Simulation summary

r²SCAN+rVV10 predicts that tetragonal MgGeSb<sub>2</sub> (I-42d) has an E<sub>f</sub> of -0.1 eV per atom. r²SCAN predicts that tetragonal Sr<sub>2</sub>Ti<sub>2</sub>As<sub>2</sub>OF<sub>2</sub> (I4/mmm) has an E<sub>f</sub> of -2.6 eV per atom. r²SCAN+rVV10 gives rhombohedral GeSb<sub>3</sub>Se<sub>6</sub> (R3) an E<sub>f</sub> of -0.2 eV per atom. r²SCAN+rVV10 gives Ca3Bi2O (Cmcm) an E<sub>f</sub> of -1.7 eV per atom. r²SCAN+rVV10 gives monoclinic Sc<sub>4</sub>SiTe<sub>3</sub> (P2/c) an E<sub>f</sub> of -1.3 eV per atom. HSE06 gives trigonal La<sub>3</sub>Ga<sub>5</sub>HfO<sub>14</sub> (P321) an E<sub>f</sub> of -2.8 eV per atom. r²SCAN gives cubic Sc<sub>3</sub>MgAg<sub>4</sub> (Im-3m) an E<sub>f</sub> of -0.2 eV per atom. r²SCAN gives orthorhombic Sr<sub>2</sub>Pd<sub>4</sub>Tl<sub>3</sub> (Cmce) an E<sub>f</sub> of -0.5 eV per atom. r²SCAN predicts that monoclinic Ho<sub>2</sub>C<sub>2</sub>Te (C2/c) has an E<sub>f</sub> of -0.9 eV per atom. r²SCAN+rVV10 predicts that ZrGe2O6 (P42/mnm) has an E<sub>f</sub> of -2.4 eV per atom. HSE06 predicts that Hg2PbSiP4 (I-4) has an E<sub>f</sub> of 0.0 eV per atom. r²SCAN predicts that cubic CoNi<sub>6</sub>Al (Fm-3m) has an E<sub>f</sub> of -0.2 eV per atom.